Simulation summary

According to r²SCAN molecular dynamics, the recoil ejection of OH from the surface of hydroxylated monoclinic ZrO2(-111), with 4.5 bridging OH per nm² (recoil group: whole OH, direction: outward normal, O-Zr bonds to surface: 2, depth of group's O below highest atom: 0.39 Å, cell: 1.33 nm², temperature: 0 K) (remark: not checked against measurements) has an estimated residual outward kinetic energy of OH after escape, for a recoil energy of 7.004 eV of 0.54 eV and an estimated residual outward kinetic energy of OH after escape, for a recoil energy of 8.175 eV of 1.66 eV.